Formula; Space group; System; Method; Result
tetragonal SnZn2AuSr; #107; (1 0 0)-oriented surface, 6.7 Å film; r2SCAN meta-GGA; DOS near E_F (about ±0.2 eV) 0.508 states/eV per atom
tetragonal InNb2Hf2; #139; -; r2SCAN meta-GGA; DOS near E_F (about ±0.4 eV) 0.841 states/eV per atom